First-principles data

AMSET (r2SCAN's bands fitted to HSE06's, with spin-orbit coupling) predicts that rhombohedral InGa12AlN14 (R3, #146) has an electrical conductivity σ computed with AMSET for 10¹⁹ cm⁻³ hole doping at 300 K of 57 S/cm and a hole mobility at p = 10¹⁹ cm⁻³ and 300 K (AMSET) of 35 cm2/V·s.